{"formula": "c-diindium trioxide", "case": "Se atom occupying an O lattice site, charge +1, spin 1/2, about C1 symmetry, nucleus: In with 6 O at 2.11 to 2.27 Å, 4.48 Å from the atom with the most spin", "xc": "r²SCAN on HSE06 geometries", "remark": "this charge is never the stable one", "e²Qq/h of ¹¹⁵In [MHz]": 131, "∫(ρ↑ − ρ↓) dV over the atom's Voronoi cell [electrons]": 0.005}
{"formula": "InGaZnO4", "sg": "P2/m", "case": "W on Ga's site, Ga and Zn ordered in rows, charge +2, spin 1/2, about Cs symmetry, nucleus: In with 6 O at 2.15 to 2.32 Å, 3.73 Å from the atom with the most spin", "xc": "DD-PBE0 on HSE06 geometries", "remark": "sensitive to the k-mesh", "e²Qq/h of ¹¹⁵In [MHz]": 221, "∫(ρ↑ − ρ↓) dV over the atom's Voronoi cell [electrons]": 0.006}
{"formula": "beta-gallium sesquioxide", "sg": "C2/m, No. 12", "case": "In–Be complex (In_Ga–Be_Ga), charge +1, spin 1, on the Ga site with 4 O at a mean 1.84 Å and the Ga site with 6 O at a mean 2.00 Å, about C1 symmetry, nucleus: In with 6 O at 2.06 to 2.26 Å, part of the defect, 2.26 Å from the atom with the most spin", "xc": "DD-PBE0 on HSE06 geometries", "e²Qq/h of ¹¹⁵In [MHz]": 229, "∫(ρ↑ − ρ↓) dV over the atom's Voronoi cell [electrons]": -0.004}
{"formula": "rutile SnO2", "sg": "P42/mnm", "case": "In on Sn's site next to In on Sn's site, charge -1, spin 1/2, about Cs symmetry, nucleus: In with 6 O at 2.06 to 2.21 Å, part of the defect, 2.21 Å from the atom with the most spin", "xc": "r²SCAN on HSE06 geometries", "e²Qq/h of ¹¹⁵In [MHz]": -93.2, "∫(ρ↑ − ρ↓) dV over the atom's Voronoi cell [electrons]": -0.006}